First-principles data

Formula & Symmetry & System & Method & ε$_{zz}$ (z normal to the (0001) plane) [%] \\
\hline
rhombohedral Cu$_2$Ti$_3$TeP$_6$O$_{24}$ & R3, No. 146 & -1.5% equibiaxial strain in (0001) & r²SCAN & 1.552 \\